Simulation summary

At the r²SCAN with HSE06 band edges level, As on F's site in CaF2 (space group Fm-3m) (in the growth that favours it most, with chemical potentials relative to the elements of -0.06 eV for As and -5.12 eV for F) (remark: a lower state may be missing; an unsure finite-size correction; not checked against measurements) shows an energy of formation for net charge +6 with the electron chemical potential at the VBM of -11.07 eV and an energy of formation for net charge +5 with the electron chemical potential at the VBM of -11.12 eV. At the r²SCAN with HSE06 band edges + a polaron self-interaction correction level, a substitutional boron impurity at the aluminum site in alpha-AlF₃ (space group R3̄c, no. 167) (growth conditions chosen to minimise the dopant's formation energy, chemical potentials of 0 eV (B) and -3.5 eV (Al) referenced to the elements) (remark: not checked against measurements) shows an energy of formation for net charge +1 with the electron chemical potential at the VBM of -0.59 eV. According to r²SCAN with HSE06 band edges, a substitutional rhenium impurity at the indium site in ZnInGaO₄ (space group R3m, no. 160) (growth conditions chosen to minimise the dopant's formation energy, chemical potentials of 0 eV (Re) and -0.93 eV (In) referenced to the elements) (remark: not checked against measurements) has an energy of formation for net charge +3 with the electron chemical potential at the VBM of -4.31 eV, an energy of formation for net charge +2 with the electron chemical potential at the VBM of -3.31 eV, an energy of formation for net charge +1 with the electron chemical potential at the VBM of -1.81 eV and an E_form (EF at midgap) of -0.30 eV. At the r²SCAN with HSE06 band edges + a polaron self-interaction correction level, a substitutional antimony impurity at the silicon site in sinoite (Si₂ON₂) (growth conditions chosen to minimise the dopant's formation energy, chemical potentials of 0 eV (Sb) and -1.69 eV (Si) referenced to the elements) (remark: not converged with the cell's size; not checked against measurements) shows an energy of formation for net charge 0 with the electron chemical potential at the VBM of 4.97 eV and an E_form (EF at midgap) of 4.97 eV. According to HSE06, interstitial Mo in ferroelectric LiTaO3 (space group R3c) (with the pure elements as reservoirs) (remark: a lower state may be missing; an unsure finite-size correction; the guest may have taken a host atom's site; a hybrid suits this metal reservoir poorly; not checked against measurements) has an energy of formation for net charge +6 with the electron chemical potential at the VBM of -16.95 eV. At the r²SCAN with HSE06 band edges + a hydrogenic model with r²SCAN's band mass level, a substitutional hydrogen impurity at the oxygen site in Zn₂SnO₄ (space group P4₁22, no. 91) (Wyckoff site 8d, coordinated by 3 Zn and 1 Sn, average bond length 2.04 Å, under the growth conditions most favorable for the defect, Δμ_H = -0.71 eV, Δμ_O = -2.81 eV) (remark: not checked against measurements) shows an energy of formation for net charge 0 with the electron chemical potential at the VBM of 2.14 eV. At the r²SCAN with HSE06 band edges + a polaron self-interaction correction level, a substitutional barium impurity at the scandium site in ordered Sc₀.₁₂₅Al₀.₈₇₅N (space group Cm, no. 8) (ordered alloy, under the most favorable growth conditions for the defect, Δμ_Ba = -0.48 eV and Δμ_Sc = -3.33 eV relative to the elemental phases) (remark: the host itself is unstable; the chemical potentials are unsure; not converged with the cell's size; not checked against measurements) shows an energy of formation for net charge 0 with the electron chemical potential at the VBM of 4.89 eV. According to r²SCAN with HSE06 band edges, oxygen in an interstitial position in c-BP (at the chemical-potential limit giving the lowest formation energy, Δμ(O) = -3.59 eV (elemental reference)) (remark: a lower state may be missing; not checked against measurements) has an energy of formation for net charge 0 with the electron chemical potential at the VBM of 3.57 eV and an E_form (EF at midgap) of 3.57 eV. At the r²SCAN with HSE06 band edges level, a substitutional tantalum impurity at the niobium site in ferroelectric LiNbO₃ (space group R3c, no. 161) (growth conditions chosen to minimise the dopant's formation energy, chemical potentials of -2.05 eV (Ta) and -1.31 eV (Nb) referenced to the elements) (remark: not checked against measurements) shows an energy of formation for net charge +4 with the electron chemical potential at the VBM of -3.90 eV, an energy of formation for net charge +3 with the electron chemical potential at the VBM of -2.66 eV, an energy of formation for net charge +2 with the electron chemical potential at the VBM of -1.69 eV, an energy of formation for net charge 0 with the electron chemical potential at the VBM of 0.00 eV and an E_form (EF at midgap) of 0.00 eV. According to r²SCAN with HSE06 band edges + a hydrogenic model with r²SCAN's band mass, silicon in an interstitial position in tetragonal BaTiO₃ (space group P4mm, no. 99) (at the chemical-potential limit giving the lowest formation energy, Δμ(Si) = -0.39 eV (elemental reference)) (remark: the perfect host is probably unstable at 0 K; a lower state may be missing; not checked against measurements) has an energy of formation for net charge +3 with the electron chemical potential at the VBM of -4.41 eV, an energy of formation for net charge +2 with the electron chemical potential at the VBM of -1.11 eV, an energy of formation for net charge +1 with the electron chemical potential at the VBM of 2.19 eV and an energy of formation for net charge 0 with the electron chemical potential at the VBM of 5.50 eV. At the r²SCAN+rVV10 with HSE06 band edges level, a substitutional chlorine impurity at the sulfur site in 3R-MoS₂ (Wyckoff 3a site with 3 Mo neighbours, mean distance 2.40 Å, under the most favourable growth conditions, Δμ_Cl = -1.92 eV and Δμ_S = -1.49 eV relative to the elemental phases) (remark: not checked against measurements) shows an energy of formation for net charge +1 with the electron chemical potential at the VBM of 0.50 eV, an energy of formation for net charge 0 with the electron chemical potential at the VBM of 1.45 eV, an energy of formation for net charge -1 with the electron chemical potential at the VBM of 2.85 eV and an E_form (EF at midgap) of 1.21 eV. At the r²SCAN+rVV10 with HSE06 band edges level, a substitutional iron impurity at the cadmium site in wurtzite CdSe (space group P6₃mc, no. 186) (growth conditions chosen to minimise the dopant's formation energy, chemical potentials of 0 eV (Fe) and -0.67 eV (Cd) referenced to the elements) (remark: not checked against measurements) shows an energy of formation for net charge +1 with the electron chemical potential at the VBM of -0.41 eV, an energy of formation for net charge 0 with the electron chemical potential at the VBM of 0.41 eV, an energy of formation for net charge -1 with the electron chemical potential at the VBM of 2.72 eV and an E_form (EF at midgap) of 0.38 eV. According to r²SCAN with HSE06 band edges, a substitutional molybdenum impurity at the tin site in cassiterite (SnO₂) (growth conditions chosen to minimise the dopant's formation energy, chemical potentials of -0.73 eV (Mo) and 0 eV (Sn) referenced to the elements) (remark: not checked against measurements) has an energy of formation for net charge +2 with the electron chemical potential at the VBM of -3.79 eV, an energy of formation for net charge +1 with the electron chemical potential at the VBM of -2.33 eV and an E_form (EF at midgap) of -0.93 eV. According to r²SCAN with HSE06 band edges, a substitutional gold impurity at the zirconium site in orthorhombic perovskite PbZrO₃ (space group Pbam, no. 55) (growth conditions chosen to minimise the dopant's formation energy, chemical potentials of 0 eV (Au) and -9.04 eV (Zr) referenced to the elements) (remark: not checked against measurements) has an energy of formation for net charge +1 with the electron chemical potential at the VBM of 1.76 eV, an energy of formation for net charge 0 with the electron chemical potential at the VBM of 3.02 eV, an energy of formation for net charge -1 with the electron chemical potential at the VBM of 4.18 eV, an energy of formation for net charge -2 with the electron chemical potential at the VBM of 5.76 eV, an energy of formation for net charge -3 with the electron chemical potential at the VBM of 6.87 eV and an E_form (EF at midgap) of 1.08 eV. According to r²SCAN with HSE06 band edges + a polaron self-interaction correction, a substitutional zirconium impurity at the cadmium site in zincblende CdS (growth conditions chosen to minimise the dopant's formation energy, chemical potentials of -2.26 eV (Zr) and 0 eV (Cd) referenced to the elements) (remark: not checked against measurements) has an energy of formation for net charge +1 with the electron chemical potential at the VBM of -0.35 eV. At the HSE06 level, copper in an interstitial position in GeAsSe (space group Pnna, no. 52) (chemical potentials referenced to the elemental phases) (remark: not converged with the cell's size; a lower state may be missing; not checked against measurements) shows an energy of formation for net charge -1 with the electron chemical potential at the VBM of 3.07 eV.